Simulation summary

According to HSEsol, La2AgCu3As4 [C222] has a density of states within about 0.4 eV of the Fermi level of 0.134 states/eV per atom.
According to HISS+SOC, a CaZrV2O8(100) slab [I-4m2] (film 3.5 angstroms in thickness) has an electron affinity of 3.70 eV.
At the BLYP level, a SrAl2Te4(100) slab [P4/nbm] (film 12.3 angstroms in thickness) shows an electron affinity of 3.53 eV.
At the DFT (r2SCAN) level, a Sr3MnN3(0001) slab [P63/m] (film 5.2 angstroms in thickness) shows a density of states within about 0.2 eV of the Fermi level of 0.470 states/eV per atom, a spin polarisation near the Fermi level of 98.62 % and a largest spin moment on one atom of 0.552 μB.
At the DFT (r2SCAN) level, the neutral point defect V_Mn in a sheet of Ca2MnI6 (36-atom supercell) shows a net spin moment of the cell of 13 μB and a largest spin moment on one atom of 4.511 μB.
At the DFT (r2SCAN) level, a (111) film of Mg3Ga (thickness ≈ 12 Å, In substituted for the outermost Ga) shows a work function of 3.81 eV.
According to r²SCAN+SOC, TaIr2Cu [I4/mmm] has a density of states within about 0.2 eV of the Fermi level of 0.509 states/eV per atom and a mean Fermi velocity of 5.055 10⁵ m/s.
At the SevenNet-l3i5 (machine-learned potential) level, Lu2ZrO5 [Cmcm] (remark: without LO-TO splitting) shows a highest zone-center phonon of 699 cm⁻¹.
According to DFT (PBEsol), a Ta2SnSe4(100) slab [Imm2] (film 6.8 angstroms in thickness) has a theoretical band gap of 0.00 eV.
At the r²SCAN+SOC level, a MgZrPdZn(110) slab [F-43m] (film 18.3 angstroms in thickness) shows a work function of 3.90 eV.
According to PBEsol+DMFT, a FeCo4(110) slab [I4/m] (film 4.4 angstroms in thickness) has a largest lasting moment of a d shell in the paramagnet of 1.917 μB and a largest instantaneous moment of a d shell of 2.398 μB.
At the r²SCAN+D3(BJ)-ATM level, the (010) surface of CsOsNO3 [Pnma] (10.9 Å film) shows an ionization energy of 7.10 eV.